Pt2Pd2Sn, thin (100)-oriented layer, ~9 Å slab cut parallel to the {100} planes of the tetragonal parent structure / PBEsol / unit cell dimension a: 4.042 Å / lattice parameter b: 6.201 Å / ⟨d_NN⟩: 2.696 Å / thickness between the outermost atoms: 8.318 Å
Na2CaGeCl6 (R3), Br substituting for Cl (site 1 of 2), 1 in 24 / HSE06 / unit cell dimension a: 6.994 Å / c: 18.68 Å / average of the 4 shortest interatomic distances from the doping site: 2.886 Å / relative change in volume per atom: 0.689 %
NiAg2Al4 (I4mm) / PBEsol / unit cell dimension a: 2.823 Å / c: 26.29 Å / crystal density: 6.060 g/cm^3 / ⟨d_NN⟩: 2.672 Å / closest atom–atom distance: 2.470 Å
Y4Ag2ZnAl (R-3m) / r2SCAN / unit cell dimension a: 5.120 Å / c: 25.05 Å / crystal density: 5.815 g/cm^3 / ⟨d_NN⟩: 3.103 Å / closest atom–atom distance: 3.079 Å
Y7Rh3 (P63mc) / r2SCAN / unit cell dimension a: 9.813 Å / c: 6.235 Å; vs experiment: a = 9.775, c = 6.19 Å (Th7Fe3 type)
BaIrNiSi2 (I-4m2), Ru substituting for Ir, 1 in 5 / r2SCAN / unit cell dimension a: 3.954 Å / c: 12.88 Å / average of the 4 shortest interatomic distances from the doping site: 2.308 Å / relative change in volume per atom: -0.228 %
TiCrIr6 (P4/mmm) / PBEsol / unit cell dimension a: 5.383 Å / c: 3.798 Å
ZrTiSn (P4/nmm), Ta_Zr defect, 1/8 substitution / r2SCAN / unit cell dimension a: 3.996 Å / c: 7.761 Å / average of the 5 shortest interatomic distances from the doping site: 2.893 Å / relative change in volume per atom: -1.447 %
LiLuS2 (I41/amd) / PBEsol / unit cell dimension a: 5.279 Å / c: 10.79 Å / crystal density: 5.433 g/cm^3 / ⟨d_NN⟩: 2.640 Å / mean bond length at the Lu site for 6-fold coordination: 2.641 Å
Hf2Ni4ZnIn, thin (10-10)-oriented layer, around 7 Å in thickness / PBEsol / unit cell dimension a: 4.151 Å / lattice parameter b: 7.868 Å / ⟨d_NN⟩: 2.405 Å / thickness between the outermost atoms: 5.820 Å
Ag2CuSnSe4 (I-4) / r2SCAN / unit cell dimension a: 5.959 Å / c: 11.48 Å
FrRb2TaTe4 (I-42m) / r2SCAN / unit cell dimension a: 8.876 Å / c: 9.419 Å
WN (I41md) / r2SCAN / unit cell dimension a: 2.876 Å / c: 9.837 Å / crystal density: 16.15 g/cm^3 / ⟨d_NN⟩: 2.161 Å / mean bond length at the W site for 6-fold coordination: 2.190 Å; vs experiment: WN (phase not stated): density 15940 kg/m³
Mg3Nb2O8 (C2/m), F_O defect (next to 1 Nb), 1/16 substitution / PBEsol / unit cell dimension a: 10.37 Å / lattice parameter b: 6.133 Å / c: 5.220 Å / mean distance between the dopant and the closest atom: 2.100 Å / relative change in volume per atom: 0.425 %
3R-InSe, Nb_Se defect (site 1 of 2), 1/14 substitution / r2SCAN+D3(BJ) / unit cell dimension a: 4.054 Å / c: 24.20 Å / average of the 3 shortest interatomic distances from the doping site: 2.677 Å / relative change in volume per atom: -3.244 %
L12 Fe3Pt (Pm-3m), Co substituting for Pt, 1 in 8 / r2SCAN / unit cell dimension a: 3.729 Å / average of the 12 shortest interatomic distances from the doping site: 2.591 Å / relative change in volume per atom: -1.121 %